r2SCAN predicts that rock-salt magnesium monoxide has a vibrational Helmholtz free energy at 50 K of 75 meV per atom, a vibrational Helmholtz free energy at 100 K of 74 meV per atom, a vibrational Helmholtz free energy at 200 K of 70 meV per atom, a vibrational Helmholtz free energy at 298 K of 60 meV per atom, a vibrational Helmholtz free energy at 600 K of -7 meV per atom and a vibrational Helmholtz free energy at 1000 K of -150 meV per atom. r2SCAN with spin–orbit coupling predicts that ZrBeSi (zirconium beryllium silicide) (P63/mmc) (remark: The undoped crystal's own electrons and holes change the coefficient by 10 μV/K or more up to 10²¹ per cm³ at 300 K, up to 10²¹ at 600 K and up to 10²¹ at 900 K, and the second set's often at heavier doping and lower temperature too. Those values, of which some even have their sign reversed, hang on the overlap, and on giving electrons and holes the same relaxation time. HSE06 gives these bands no gap) has a S (undoped, 300 K) of -15 uV/K, a S (undoped, 600 K) of -15 uV/K and a S (undoped, 900 K) of -15 uV/K. r2SCAN predicts that SrCaGa4O8 (strontium calcium gallium oxide) (Imm2) (remark: signs depend on the cell's orientation) has an electro-optic coefficient r51 of -1.39 pm/V, an electro-optic coefficient r13 of -1.23 pm/V, an electro-optic coefficient r42 of -1.20 pm/V, an electro-optic coefficient r23 of -0.86 pm/V and an electro-optic coefficient r33 of 0.76 pm/V. r2SCAN predicts that CuScOS (R-3m) has a Cu root mean square displacement (1D RMSD) at 0 K of 0.051 angstrom, a Sc root mean square displacement (1D RMSD) at 0 K of 0.043 angstrom, an O root mean square displacement (1D RMSD) at 0 K of 0.055 angstrom and a S root mean square displacement (1D RMSD) at 0 K of 0.049 angstrom. r2SCAN gives La6Al2GeS14 (P3) (T/K = 600) a lattice thermal conductivity of 0.91 W/mK, a lattice thermal conductivity κ_pure of isotopically pure material of 0.91 W/mK, a polycrystalline lattice thermal conductivity (100 nm grain size) of 0.76 W/mK, a lattice heat diffusivity of 0.53 mm²/s, a ρc_v of 1.71 MJ/(m³ K) and a heat-capacity-weighted anharmonic phonon linewidth as a percentage of frequency of 6.1. r2SCAN+U predicts that Mg6NiO8 (magnesium nickel oxide) (Fm-3m) has an electron Fröhlich parameter α_e of 2.10, an electron polaron stabilization energy of 170 meV, an electron polaron mass of 1.6 mₑ, a Fröhlich coupling constant α for holes of 4.05, a hole polaron stabilization energy of 337 meV and a hole polaron effective mass of 13 mₑ. r2SCAN predicts that Sr2La2O5 (Cmce) has a vibrational Helmholtz free energy at 50 K of 43 meV per atom, a vibrational Helmholtz free energy at 100 K of 40 meV per atom, a vibrational Helmholtz free energy at 200 K of 26 meV per atom, a vibrational Helmholtz free energy at 298 K of 2 meV per atom, a vibrational Helmholtz free energy at 600 K of -113 meV per atom and a vibrational Helmholtz free energy at 1000 K of -324 meV per atom. HSE06 gives BaZrGe2O7 (C2) a high-frequency relative permittivity of 3.36, a RI of 1.83, a birefringence δ of 0.052, a sub-gap reflectivity R of 0.087 and an electronic dipole polarizability of 16.8 Å³ per formula unit.